{"compound": "Al₃As₂Sb", "space_group": "P3m1", "method": "DFT-PBEsol", "bulk modulus B [GPa]": 64}
{"compound": "CuBaGe₃", "space_group": "I4mm", "method": "DFT-PBEsol", "bulk modulus B [GPa]": 70}
{"compound": "AlSn3Cu2", "space_group": "Fmm2", "method": "PET-OMat-S (machine-learned potential)", "bulk modulus B [GPa]": 62}
{"compound": "ZrKSbO₅", "space_group": "C2/c", "method": "SevenNet-l3i5 (machine-learned potential)", "bulk modulus B [GPa]": 68}
{"compound": "InAgMg₂Se₄", "space_group": "I-42m", "method": "PET-OMAD-S (machine-learned potential)", "bulk modulus B [GPa]": 48}
{"compound": "Ga₂CoFe₃Cr₂C₂", "space_group": "Fmmm", "method": "DFT-PBEsol", "bulk modulus B [GPa]": 225}
{"compound": "Pd₄Ru₂Sc₃Zr₃", "space_group": "I4/mmm", "method": "DFT (r2SCAN)", "bulk modulus B [GPa]": 146}
{"compound": "InCuCoTi", "space_group": "F-43m", "method": "DFT-PBEsol", "bulk modulus B [GPa]": 159}
{"compound": "SrAgIn", "space_group": "Imm2", "method": "PET-OMAD-S (machine-learned potential)", "bulk modulus B [GPa]": 42}
{"compound": "NiLa₂Sb", "space_group": "Amm2", "method": "hybrid DFT (HSE06)", "bulk modulus B [GPa]": 59}
{"compound": "Ag₅Hf", "space_group": "P-62m", "method": "DFT-PBEsol", "bulk modulus B [GPa]": 128}
{"compound": "Sr2CuGa", "space_group": "R3m", "method": "DFT-PBEsol", "bulk modulus B [GPa]": 22}
{"compound": "ZnIrTaMg", "space_group": "F-43m", "method": "PET-OMAD-S (machine-learned potential)", "bulk modulus B [GPa]": 173}
{"compound": "Zn₂Cu₃Y", "space_group": "Cmmm", "method": "PET-MAD-S 1.6 (machine-learned potential)", "bulk modulus B [GPa]": 96}
{"compound": "Pd2FeAu", "space_group": "P4/mmm", "method": "DFT-PBEsol", "bulk modulus B [GPa]": 189}
{"compound": "KRb2TlCl6", "space_group": "R-3", "method": "PET-OMat-S (machine-learned potential)", "bulk modulus B [GPa]": 13}
{"compound": "L21 SnFeCo₂", "method": "DFT-PBEsol", "bulk modulus B [GPa]": 180}
{"compound": "CdZn₂TeO₆", "space_group": "R3", "method": "DFT-PBEsol", "bulk modulus B [GPa]": 151}
{"compound": "Mg₂GeO₄ (magnesium orthogermanate)", "space_group": "I-42m", "method": "MACE-MPA-0 (machine-learned potential)", "bulk modulus B [GPa]": 78, "experiment": "Mg2GeO4 (phase not stated): bulk modulus 179 GPa"}
{"compound": "Sc3GaAlN5", "space_group": "I4mm", "method": "PET-MAD-S 1.6 (machine-learned potential)", "bulk modulus B [GPa]": 204}
{"compound": "NiLaCa₂Sr", "space_group": "P4/mmm", "method": "hybrid DFT (HSE06)", "bulk modulus B [GPa]": 27}
{"compound": "HfSnO4", "space_group": "P21/c", "method": "DFT (r2SCAN)", "bulk modulus B [GPa]": 221}
{"compound": "Ag₂NiY₃", "space_group": "P4/mmm", "method": "DFT-PBEsol", "bulk modulus B [GPa]": 81}
{"compound": "ordered Ta₀.₅Nb₀.₅Ni₃", "space_group": "Cmmm", "method": "DFT (r2SCAN)", "bulk modulus B [GPa]": 236}